vdW-DF2 gives strontium lithium copper oxide (SrLiCuO2) (space group Imma, No. 74) (1 + 1 superlattice) a volume of 15.3 Å3/atom.
DFT-HSE06 predicts that GdScCu4 intermetallic (space group Pmma, No. 51) (1 + 1 superlattice) has a volume of 17.2 Å3/atom.